DFT results

Q: What does r2SCAN on HSE06 geometries give for the complex formed by a selenium substitutional on arsenic and an oxygen substitutional on arsenic in cubic gallium arsenide (charge +1, spin 1/2, about Cs symmetry, nucleus: Se with 4 Ga at 2.54 to 2.58 Å, part of the defect, 2.58 Å from the atom with the most spin) (remark: this charge is never the stable one; the isotropic part lacks core polarization; in a test radical the isotropic part was over 25% off the all-electron value)?
A: The A_iso(⁷⁷Se) is 113 MHz and the anisotropic ⁷⁷Se hyperfine coupling constant b (A∥ = a + 2b) is 22.3 MHz.

Task: estimate the r2SCAN on HSE06 geometries result for the complex formed by a substitutional selenium dopant and a substitutional selenium dopant in diamond cubic silicon (charge +1, spin 1/2, about D3d symmetry, nucleus: Se with 3 Si at 2.40 Å, part of the defect, 2.4 Å from the atom with the most spin, mean of 2 alike) (remark: probably depends on the cell's size; sensitive to the k-mesh; the isotropic part lacks core polarization; in a test radical the isotropic part was over 25% off the all-electron value).
Answer: A_iso(⁷⁷Se) 579 MHz and anisotropic ⁷⁷Se hyperfine coupling constant b (A∥ = a + 2b) 6.12 MHz